Within PBEsol, K3Cu2Au11 (space group P21/m) is found to have a magnetic moment per atom of 0.00 μB per atom.
Within r2SCAN+rVV10, GdNO3Rb2Th (space group Pm) is found to have a magnetic moment per atom of 0.00 μB per atom.